Calculated properties

Compound; Method; Remark; Result
interface between largely disordered W₃La and ZrO₂; r²SCAN; "a learned potential made the glass; this method failed its lab check"; effective work function (EWF) 3.616 eV
film of ZnTe(110) on NiFe₂O₄(100) [spinel (110)]; r2SCAN+rVV10; -; "ideal work of separation 1.11 J m⁻²; shortest film–substrate distance 1.97 Å; dipole-induced potential shift at the interface -0.26 eV"
Pna21 CdP2(010) on Fd-3m Gd2Ti2O7(100); r2SCAN+rVV10 with HSE06 band edges; 4f levels left out; "VBO (CdP₂ relative to Gd₂Ti₂O₇) 2.67 eV; CBO (CdP₂ relative to Gd₂Ti₂O₇) 0.30 eV"
interface between largely disordered Ta₃Ba and Al₂O₃, with 7 interfacial O atoms per nm²; r²SCAN; "a learned potential made the glass; this method failed its lab check"; effective work function (EWF) 3.087 eV